Computed values

- CaIn<sub>2</sub>GeN<sub>4</sub> (space group #121): DFT-r2SCAN incompressibility 122 GPa
- Cu<sub>2</sub>Ag<sub>6</sub>Zn<sub>3</sub>Si<sub>2</sub> (space group #51): DFT-r2SCAN incompressibility 105 GPa
- Cd2Ni2SnSbO8 (space group P2/m): DFT-r2SCAN incompressibility 146 GPa
- CdTe<sub>2</sub> (space group #58): DFT-r2SCAN incompressibility 42 GPa
- ZrNbN (space group #123): DFT-r2SCAN incompressibility 222 GPa
- MgAl<sub>2</sub>Si<sub>4</sub>C<sub>6</sub> (space group #164): DFT-r2SCAN incompressibility 187 GPa
- CaNb<sub>2</sub>O<sub>4</sub> (space group #57): r2SCAN+rVV10 incompressibility 164 GPa
- HfBi (space group Pnma): DFT-r2SCAN incompressibility 81 GPa
- SnCl<sub>3</sub> (space group #167): r2SCAN+rVV10 incompressibility 20 GPa
- KGeNbO<sub>5</sub> (space group #62): r2SCAN+rVV10 incompressibility 82 GPa
- layered perovskite La<sub>2</sub>Ti<sub>2</sub>O<sub>7</sub> (space group #4): r2SCAN+U incompressibility 150 GPa
- K<sub>2</sub>NpO<sub>4</sub> (space group #139): r2SCAN+U incompressibility 65 GPa
- Hf2(BO4)(PO4) (space group I-4m2): DFT-r2SCAN incompressibility 235 GPa
- NbV3O8 (space group Immm): r2SCAN+U incompressibility 240 GPa
- LuAlO<sub>3</sub> (space group #185): DFT-r2SCAN incompressibility 192 GPa
- CaZnSbBr (space group #164): DFT-r2SCAN incompressibility 19 GPa
- Ag<sub>2</sub>ZnI<sub>4</sub> (space group #82): DFT-r2SCAN incompressibility 17 GPa
- LuHO (space group #62): DFT-r2SCAN incompressibility 137 GPa
- MgSi<sub>10</sub>N<sub>14</sub> (space group #11): DFT-r2SCAN incompressibility 167 GPa
- AgTaTeO<sub>6</sub> (space group #74): DFT-r2SCAN incompressibility 137 GPa
- Li<sub>3</sub>Ag<sub>2</sub>F<sub>4</sub> (space group #166): DFT-r2SCAN incompressibility 85 GPa
- BeB<sub>2</sub>O<sub>4</sub> (space group #33): DFT-r2SCAN incompressibility 206 GPa
- BaPbSi<sub>2</sub>O<sub>6</sub> (space group #63): DFT-r2SCAN incompressibility 68 GPa
- Ag<sub>4</sub>ZnP<sub>12</sub> (space group #4): DFT-r2SCAN incompressibility 63 GPa
- MnAlSi (space group #123): r2SCAN+rVV10 incompressibility 192 GPa
- RuNbO<sub>5</sub> (space group #2): DFT-r2SCAN incompressibility 144 GPa
- Na<sub>2</sub>ScIn<sub>3</sub>Te<sub>6</sub> (space group #164): r2SCAN+rVV10 incompressibility 39 GPa
- Rb<sub>4</sub>Hf<sub>2</sub>(O<sub>2</sub>)F<sub>10</sub> (space group #12): r2SCAN+rVV10 incompressibility 48 GPa
- K<sub>2</sub>CuOsO<sub>6</sub> (space group #139): r2SCAN+U incompressibility 82 GPa
- ZnAl<sub>3</sub>SiAs<sub>5</sub> (space group #160): DFT-r2SCAN incompressibility 73 GPa
- Ti2Ni-type Zr<sub>2</sub>Ni: DFT-r2SCAN incompressibility 105 GPa; vs experiment: Zr2Ni (CuAl2 (C16) type, I4/mcm): bulk modulus = 119 GPa (extrapolated to 0 K)
- Hf<sub>2</sub>HgC (space group #194): DFT-PBEsol incompressibility 147 GPa